Ga<sub>2</sub>InScO<sub>6</sub> (space group Cm, no. 8), +1% biaxial strain in the (001) plane by DFT-PBE (remark: doubtful) -> harmonic average of the effective mass of holes over crystal directions 0.989 m₀